First-principles data

| crystal | symmetry | system | functional | ionization potential [eV] |
|---|---|---|---|---|
| (010) GaInS2Se surface | Cm | 7.6 Å thin film | TM | 6.26 |